First-principles data

formula  space group  system  method  remark  result
Sc2BiO2  I4/mmm, tetragonal  -  r2SCAN  -  cell length a 3.657 Å; cell length c 12.79 Å; density 6.422 g/cm³; average nearest-neighbor distance 2.342 Å; average bond length from Sc to its 4 closest atoms 2.076 Å
ordered InGaS2.5Se0.5  C2, monoclinic  (100) surface plane, 13.9-Å-thick slab  LDA  doubtful: the cells may differ in a second way, such as a distortion that only some of them made, so their differences needn't come from the stated change  VBM depth below vacuum 6.08 eV